We ran PBEsol on CaZn5 (P6/mmm) and found that its calculated density is 6.059 g/cm³, its mean nearest-neighbour distance is 2.655 Å, its a is 5.293 Å, its c lattice constant is 4.145 Å and its ⟨d⟩ from the Ca site to its 18 NNs is 3.260 Å. Measurements on it find a = 5.416, c = 4.191 Å (CaZn5 type).

We ran r²SCAN on Cs6S2ICl (P-6m2) and found that its calculated density is 3.287 g/cm³, its mean nearest-neighbour distance is 3.440 Å, its a is 8.338 Å, its c lattice constant is 8.593 Å and its ⟨d⟩ from the S site to its 6 NNs is 3.258 Å.

When Nb2Si2Ge3C (Fmm2) is calculated with PBE, the calculated density is 5.518 g/cm³, the mean nearest-neighbour distance is 2.191 Å, the a is 5.251 Å, the b lattice parameter is 8.088 Å, the c lattice constant is 13.38 Å and the d_avg (Nb site to first-shell neighbours) is 2.153 Å.

We ran PBE on InLi7O4 (C2/m) and found that its calculated density is 2.391 g/cm³, its mean nearest-neighbour distance is 1.870 Å, its a is 7.096 Å, its b lattice parameter is 5.970 Å, its c lattice constant is 7.458 Å and its conventional-cell β is 90.42 deg.

We ran PBE on HfZrGeO6 (P3m1) and found that its calculated density is 7.680 g/cm³, its mean nearest-neighbour distance is 2.124 Å, its a is 3.552 Å, its c lattice constant is 8.672 Å and its ⟨d⟩ from the Ge site to its 8 NNs is 2.118 Å.

We ran r²SCAN on magnesite (magnesium carbonate) and found that its calculated density is 3.034 g/cm³, its mean nearest-neighbour distance is 1.450 Å, its a is 4.634 Å, its c lattice constant is 14.89 Å and its ⟨d⟩ from the Mg site to its 6 NNs is 2.094 Å. Experimentally, MgCO3 (R-3c) has a density of 3.05 g/cm³ and a = 4.637, c = 15.023 Å (calcite type).

When RbAgCuBr4 (I-4m2) is calculated with PBEsol, the calculated density is 3.991 g/cm³, the mean nearest-neighbour distance is 2.595 Å, the a is 7.125 Å, the c lattice constant is 9.450 Å and the ⟨d⟩ from the Ag site to its 4 NNs is 2.621 Å.

We ran PBEsol on AlB2-type NbB2 (P6/mmm) and found that its calculated density is 6.972 g/cm³, its mean nearest-neighbour distance is 2.001 Å, its a is 3.096 Å, its c lattice constant is 3.286 Å and its ⟨d⟩ from the Nb site to its 12 NNs is 2.428 Å. As measured, it has a density of 6.97 g/cm³ (hexagonal) and a = 3.1, c = 3.264 Å (C32, Nb-rich).

We ran PBEsol on RuNi3Cu2Al4 (P3m1) and found that its calculated density is 6.332 g/cm³, its mean nearest-neighbour distance is 2.389 Å, its a is 3.980 Å, its c lattice constant is 9.793 Å and its ⟨d⟩ from the Ru site to its 11 NNs is 2.590 Å.

When Mo2TiS5Se (P3m1) is calculated with PBE+D3(BJ), the calculated density is 4.991 g/cm³, the mean nearest-neighbour distance is 2.420 Å, the a is 3.221 Å, the c lattice constant is 17.74 Å and the ⟨d⟩ from the Ti site to its 6 NNs is 2.406 Å.

We ran PBE+D3(BJ) on AlP3N4 (Pmm2) and found that its calculated density is 3.387 g/cm³, its mean nearest-neighbour distance is 1.686 Å, its a is 2.927 Å, its b lattice parameter is 5.023 Å, its c lattice constant is 5.868 Å and its ⟨d⟩ from the P site to its 3 NNs is 1.783 Å.

When ScPS4 (I-4) is calculated with PBE, the calculated density is 2.206 g/cm³, the mean nearest-neighbour distance is 2.137 Å, the a is 6.070 Å, the c lattice constant is 8.343 Å and the ⟨d⟩ from the Sc site to its 4 NNs is 2.503 Å.

When InGaO3 (R-3c) is calculated with r²SCAN, the calculated density is 7.202 g/cm³, the mean nearest-neighbour distance is 1.994 Å, the a is 5.311 Å, the c lattice constant is 13.17 Å and the ⟨d⟩ from the Ga site to its 6 NNs is 1.978 Å.

We ran PBEsol on Ti4IrCu3 (P4/mmm) and found that its calculated density is 8.438 g/cm³, its mean nearest-neighbour distance is 2.635 Å, its a is 6.184 Å, its c lattice constant is 2.955 Å and its ⟨d⟩ from the Ti site to its 8 NNs is 2.639 Å.

We ran PBE on BiAl3O6 (R3) and found that its calculated density is 6.221 g/cm³, its mean nearest-neighbour distance is 1.938 Å, its a is 5.132 Å, its c lattice constant is 13.55 Å and its ⟨d⟩ from the Bi site to its 6 NNs is 2.394 Å.

When ZrW2N3 (C2/m) is calculated with PBE, the calculated density is 12.76 g/cm³, the mean nearest-neighbour distance is 2.148 Å, the a is 13.48 Å, the b lattice parameter is 3.394 Å, the c lattice constant is 5.822 Å and the conventional-cell β is 101.8 deg.